DFT results

Ga$_3$Ba$_3$Ge$_2$ in Cmcm by r2SCAN meta-GGA → calculated band gap 0.0 eV
MnCaAs$_2$O$_7$ in P2$_1$/c by HSE06 hybrid DFT → calculated band gap 3.6 eV
Ac2HgO4 in C2/m by r2SCAN meta-GGA → calculated band gap 2.6 eV
scolecite (CaAl$_2$Si$_3$O$_{10}$·3H$_2$O) by HSE06 hybrid DFT → calculated band gap 6.9 eV
RbIBr2 in P63/mmc by r2SCAN+rVV10 → calculated band gap 2.2 eV
CuPd2F6 in P42/mnm by HSE06 hybrid DFT → calculated band gap 3.1 eV
TiSrCsBr$_6$ in P1 by HSE06 hybrid DFT → calculated band gap 2.6 eV
Sb$_3$Te$_2$S$_2$ in C2/m by r2SCAN+rVV10 → calculated band gap 0.0 eV
PdCl$_3$ in C2/c by HSE06 hybrid DFT → calculated band gap 1.4 eV
Co3(AsO4)2 in P21/c by HSE06 hybrid DFT → calculated band gap 3.6 eV
C28H26Cl6N4Pt in P-1 by HSE06 hybrid DFT → calculated band gap 3.2 eV
Zn$_3$CuRh$_2$ in P4/mmm by r2SCAN meta-GGA → calculated band gap 0.0 eV
C$_{12}$H$_{17}$KO in P2$_1$ by HSE06 hybrid DFT → calculated band gap 3.9 eV
RhCoZr$_2$Sb$_2$ in Pm by HSE06 hybrid DFT → calculated band gap 1.2 eV
C$_{18}$H$_{15}$BrNO$_3$P in P$\bar{1}$ by r2SCAN+rVV10 → calculated band gap 3.9 eV
Ag3ZnF7 in Cm by HSE06 hybrid DFT → calculated band gap 1.6 eV